formula & symmetry & theory & result \\
\hline
hexagonal B4AsP3 & P63mc & PET-MAD-S 1.6 (machine-learned potential) & ΔEf -0.36 eV/atom \\
monoclinic MgSiO3 & C2/m & DFT-LDA & hole effective mass mh* harmonically averaged over directions 2.522 m_0 \\